Simulation summary

Ga2AlN3 (I-4m2, no. 119), (110) in-plane biaxial strain of -2.25%, no out-of-plane cell relaxation
functional: r2SCAN
elastic strain energy: 17.01 meV/atom
average in-plane stress (tensile positive): -11.06 GPa

cubic KTaO3, +1.2% shear deformation between [001] and [110]
functional: PET-OMat-S (machine-learned potential)
elastic strain energy: 0.590 meV/atom
shear stress: 1.186 GPa

diamond (C), +2.4% uniaxial strain parallel to [111]
functional: SCC-DFTB (tight binding)
elastic strain energy: 12.94 meV/atom
longitudinal stress in uniaxial tension (+) or compression (−): 29.64 GPa

Pb5CdS5Se (P3m1), +2% uniaxial strain along [0001], other dimensions held
functional: MACE-MPA-0 (machine-learned potential)
elastic strain energy: 1.809 meV/atom
longitudinal stress in uniaxial tension (+) or compression (−): 0.997 GPa

Pb3Sn2S4Se (R3m, no. 160), -1.6% biaxial strain parallel to (0001)
functional: PBEsol
elastic strain energy: 3.203 meV/atom
average in-plane stress (tensile positive): -1.248 GPa

AgIn2PSe2 (I-4m2, no. 119), +0.5% biaxial strain parallel to (001)
functional: optPBE-vdW
elastic strain energy: 0.208 meV/atom
average in-plane stress (tensile positive): 0.238 GPa

Cd2Ge2AsP3 (C2), +2% uniaxial strain along [100]
functional: PET-OMat-S (machine-learned potential)
elastic strain energy: 2.044 meV/atom
longitudinal stress in uniaxial tension (+) or compression (−): 1.378 GPa

AlAs, +1.5% shear deformation between [001] and [110]
functional: MS2
elastic strain energy: 0.927 meV/atom
shear stress: 0.864 GPa